First-principles data

Cr_Ti in rutile titanium(IV) oxide (P4₂/mnm, No. 136) (charge +1, spin 1/2, about C1 symmetry, nucleus: Cr with 6 O at 1.62 to 2.25 Å, part of the defect and with the most spin) was studied in DD-PBE0 on HSE06 geometries (remark: not checked against measurements), where its ⁵³Cr quadrupolar coupling constant CQ equals -38.1 MHz.

the N dopant at the O site of amorphous Ga-Zn-O with cation ratio Ga:Zn = 5:1 (O site originally coordinated by three Ga atoms at 1.84, 1.86 and 2.01 Å) was studied in HSE (remark: a learned potential made the glass; not checked against measurements, and a related check on crystals missed; the RPA puts such levels lower in energy; one site in one model; may include the glass's own relaxation; includes a lasting rearrangement of the glass), where its (-1/+1) CTL below the CBM equals 1.58 eV.

Pd_Si in zircon-type hafnium(IV) silicate was studied in r²SCAN with HSE06 band edges, where its lowest stable net charge equals -4 e.

Within LDA + Kubo-Greenwood on PBEsol geometries, random substitution of rhodium by zirconium in metallic rhodium (Fm3̄m, No. 225) (defect-to-lattice-site ratio 5.8:100, frozen ions, orientationally averaged) is found to have a ρ0 of 16.9 μΩ·cm and a ρ_res/c (c = defect concentration) of 2.9 μΩ cm per % of sites.

The recoil ejection of CuO from the surface of initially bare Cu(111), then modified (added O: 6.1 per nm²) (kick along the outward normal to the group CuO as a whole with ligands that it shared with its neighbours, which has 9 Cu-Cu and 2 O-Cu bonds to the surface and whose Cu lies 1.13 Å below the highest atom, 0.66 nm² cell at 0 K, one trajectory after a recoil of 7.654 eV) was studied in r²SCAN molecular dynamics, where its magnetic moment enclosed by the atom-centred spheres of the CuO at a simulation time of 125.3 fs equals 0.45 Bohr magnetons and its magnetic moment enclosed by the atom-centred spheres of the CuO at a simulation time of 165.8 fs equals 0.79 Bohr magnetons.

solid Lu(C13H32N3Si2)(hmds)2 (C13H32N3Si2 has SMILES CC(C)N=C([N-]C(C)C)N([Si](C)(C)C)[Si](C)(C)C) (molecular solid, P21/c, 4 f.u. per primitive cell, assumed isostructural with the cerium analogue) was studied in rev-vdW-DF2, where its Lu-N bond length (avg.) equals 2.226 angstrom, its shortest intermolecular H···H distance equals 2.14 angstrom, its closest approach of carbon and hydrogen atoms in different molecules equals 2.72 angstrom and its shortest intermolecular C···C distance equals 3.59 angstrom.

Within rev-vdW-DF2//r²SCAN+rVV10, W(NtBu)2(NMe2)2 adsorbed on bare AlN(10-10) (coverage 0.59 per nm², reacted: split into WC10H24N3 (on Al and N) and C2H6N (on Al), 1 W-N bond opened) (remark: not checked against measurements; other products may be lower) is found to have a reactive chemisorption energy, gas-phase reference (negative = exothermic) of -4.63 eV.

Within HSE06 ΔSCF, an N atom (bonded to 1 H at 1.03 Å and 3 Si at 1.81 to 2.06 Å; 4.8 Å from the defect's centre; 3.2 Å into the amorphous Si3N4 from the other interface) at an N vacancy (charge +1; 5.8 Å into the amorphous Si3N4 from the interface) in a stack of SiO2 on Si3N4 (remark: atoms' shifts narrowly missed their lab check; one small model of the interface; atoms move off their sites; a lower structure may be missing) is found to have a N 1s chemical shift from the average binding energy in the bulk-like region of the amorphous Si₃N₄ in the absence of the defect of 2.54 eV.

Within HSE, oxygen vacancy with incorporated hydrogen near the interface between amorphous ZrO₂ and the amorphous Al₂O₃ beneath it (0.6 angstroms inside the ZrO₂ (amorphous) from interface 1) (remark: one site in one model; a metastable level; the passivant doesn't stay bonded at the defect; a nearby site is lower; a lower state of another sort isn't counted; includes a wider rearrangement of the stack; its depth differs with its charge; this method missed its lab check) is found to have a (+3/+2) charge transition level above the VBM of amorphous ZrO₂ of 4.02 eV and a (+2/+1) charge transition level above the VBM of amorphous ZrO₂ of 1.95 eV.

Within rev-vdW-DF2, a bilayer of ZrSSe (S-Zr-Se from the bottom) on HfSe2 in AbC AcB stacking (sites lettered from the bottom, anions in capitals, strained to a common lattice) (remark: not checked against measurements) is found to have a change in electrostatic potential from the bottom vacuum to the top vacuum of -9.7 mV, an interlayer shear frequency ωS in the rigid-layer model of 12.8 cm^-1 and an interlayer breathing mode frequency in the rigid-layer approximation of 30.7 cm^-1.

An O atom (bonded to 3 In and 1 Zn; 3.54 Å from the defect) at interstitial H (charge -1; as a hydroxyl; nearest metals Zn at 2.3 Å, Zn at 2.5 Å, In at 2.8 Å, Zn at 3.3 Å and In at 3.3 Å) in amorphous In-Zn mixed oxide with a molar In-to-Zn ratio of 1:1 was studied in HSE06 on r²SCAN geometries (remark: such values missed their lab check; a learned potential made the glass; it may ionize in a larger cell; metals trap two of the electrons, and in HSE06 such forms are almost never as stable as charge +1), where its ¹⁷O NMR quadrupolar coupling parameter C_Q equals 1.40 MHz.

The ligand transfer F* + BCl3 → Cl* + BFCl2, which hands Cl to a top Al atom (originally bonded to 5 F; already with 2 Cl in place of as many F) on α-AlF3(01-12) at its fivefold site (1.92 nm² cell) was studied in HSE06-D3(BJ)//r²SCAN+rVV10 (remark: not checked against measurements), where its adsorption energy of the unreacted molecule (negative = exothermic) equals -1.04 eV.

Within PBEsol on r²SCAN geometries, the As recoil in aluminium arsenide (F4̄3m, No. 216) (primary knock-on atom with 4 bonds to Al, given 17.2 eV of kinetic energy along [0.17 -1 0.01], 48° from head-on with a bonded neighbor, aimed 1.6 Å wide of the Al atom 4.4 Å ahead, one 144-atom simulation at 0 K) (remark: not checked against measurements) is found to have a stored energy E_stored of the displacement damage after structural relaxation of 6.72 eV.

Within RPBE, boundary diffusion of Ge in hcp Ru along the (112̄1)[11̄00] symmetric tilt boundary (remark: the same calculation in r2SCAN missed its lab check) is found to have an energy change on segregation from the lowest-energy site in bulk Ru (negative if energetically favourable) of -0.66 eV.

Within r²SCAN, manganese at the coincidence-lattice interface between the (110) face of Mo and the (0001) face of Ti (one solute atom per 1.05 nm², with Ti strained 1.4% and -0.6% to fit a 15:14 surface-cell match at 0.4° rotation) (remark: not checked against measurements; an idealized interface, with no sites tried inside the Ti; the partner has distorted) is found to have a segregation energy at the preferred site with respect to the substitutional position in bulk Mo (negative = exothermic) of -1.00 eV.

An O atom (bonded to 4 Zn; 3.41 Å from the defect) at an O vacancy holding one H (charge +1; as H on metal; the missing O was bonded to 2 In and 2 Zn; nearest metals Zn at 2.0 Å, Zn at 2.0 Å, In at 2.2 Å, In at 2.9 Å and Zn at 3.2 Å) in amorphous In-Zn mixed oxide with a molar In-to-Zn ratio of 1:5 was studied in HSE06 on r²SCAN geometries (remark: such values missed their lab check; a learned potential made the glass), where its ¹⁷O NMR quadrupolar coupling parameter C_Q equals -2.86 MHz.

Within HSEsol, the (Y_Zr + Y_Zr) complex in zircon-type ZrSiO₄ (lowest-energy configuration for each charge state) (remark: the pair may not be bound; not checked against measurements) is found to have a lowest principal value of the elastic dipole tensor for q = -2, EF = E_VBM (positive = expansive) of 24.3 eV, an intermediate principal component of the defect elastic dipole in charge state -2, Fermi energy at the valence-band maximum, positive for a defect that expands the host of 24.5 eV and a largest principal value of the elastic dipole tensor in charge state -2 with the Fermi level at the VBM (positive for lattice expansion) of 27.3 eV.

the reaction SiH4* → SiH3* + H* on Si-terminated CoSi2(111) precovered with 2.7 Me-amd per nm² (1.49 nm² cell, Me-amd: N,N'-dimethylacetamidinate) was studied in harmonic transition-state theory on optB88-vdW//rev-vdW-DF2 (remark: the same calculation in rev-vdW-DF2 missed its lab check on clean surfaces' barriers; the layer has a lower arrangement that the search missed; counts from the reactant's rearranged layer), where its log10 of the reactive uptake coefficient at 300 °C, excluding site blocking by the layer equals -6.8.

Within HSE, a substitutional carbon defect (C_Si) near the SiO₂-on-SiC interface (4H polytype, (112̄0) plane) (distance to interface 2 = 0.6 Å, in a-SiO₂, nearest neighbors 1 × C, 3 × O) (remark: one site in one model; involves a charge that breaks a bond of the interface's own; its depth differs with its charge; this method missed its lab check; includes rebonding) is found to have a vertical -1 → -2 trap level referenced to the VBM of 4H-SiC of 3.39 eV, an energy gained by relaxing the defect in charge state -2 from the geometry of charge state -1 of 0.58 eV, a vertical -2 → -1 trap level referenced to the VBM of 4H-SiC of 2.09 eV, an energy gained by relaxing the defect in charge state -1 from the geometry of charge state -2 of 0.72 eV and a ΔQ (-1/-2) of 11.1 amu^½ Å.

Ir(100) with adsorbed BF₃ was studied in r²SCAN+rVV10//rev-vdW-DF2 (remark: the same calculation in rev-vdW-DF2 missed its lab check), where its adsorption energy, with more negative values meaning stronger binding equals -0.31 eV and its ΔE_form with HF, BH₃ and H₂ gases as the energy reference equals -4.60 eV.

the reaction Mo((CH3)3CN)2Cl2* → Mo((CH3)3CN)2Cl* + Cl* on Mo(110) precovered with 2.3 (CH3)3CN per nm² (cell cross-section 1.75 nm^2) was studied in r²SCAN+rVV10//rev-vdW-DF2 (remark: the same calculation in rev-vdW-DF2 missed its lab check on clean surfaces' barriers; the saddle has no imaginary mode on a rigid slab; the clean surface's value is doubtful), where its ΔETS relative to the clean surface (gas-phase reference for both) equals 2.15 eV.

Within rev-vdW-DF2, Pt(CH₃)₂(CO)₂/PtSi(011) (b < a < c setting, Si-terminated) with 15.8 Si/nm² preadsorbed (cell cross-section 1.58 nm^2) (remark: the surface itself rearranges; the search may have missed a lower arrangement of the layer) is found to have a q_Bader(ads) of -0.25 e, a ΔΦ (after minus before adsorption) of -0.06 eV and a highest unscaled harmonic adsorbate frequency ω_max of 3035 cm^-1.

Within PBEsol on r²SCAN+rVV10 geometries, a zero-bias MIM junction of FE ZrO₂(001) (Pca2_1) with Cr(110) on both sides (abrupt single-domain model, 8 cation planes across the film, bcc Cr lattice-matched to the film by strain, cubic fluorite as the polarization reference) (remark: the same calculation in HSE06 missed its lab check) is found to have an electron barrier Φe at the interface with negative bound polarization charge of 1.13 eV, a conduction-band offset from the electrode Fermi level (P toward the interface) of 0.98 eV, a φBp at the interface where P points from the electrode into the film of 2.74 eV and a Schottky barrier for holes ΦBp (P toward the contact) of 2.89 eV.

Within r²SCAN+rVV10, a loss peak (mostly the O-H stretch of OH bonded to Ga and In; the higher in wavenumber of 2 such) in the infrared difference spectrum (after less before, reacting groups only, field normal to the surface, 20 cm-1 line width) of the step O-H* + O-AlCl2* → (O)2AlCl* + HCl (earlier: AlCl3 monomer binds at O-H and loses Cl as HCl) on amorphous InGaZnO₄ surface with 6.9 OH groups per nm² (supercell cross-section 1.2 nm²) (remark: not checked against measurements; one small patch, and a learned potential made the glass; other bonds also changed, which the equation doesn't show; the product may have lower forms) is found to have a loss of infrared intensity per cell, expressed as that of a single line of equal height of 27 km/mol.